Calculated properties

Calculations on L12 PtNi3 [Pm-3m] with vdW-DF-cx (remark: without LO-TO splitting) yield a highest zone-center phonon of 289 cm⁻¹.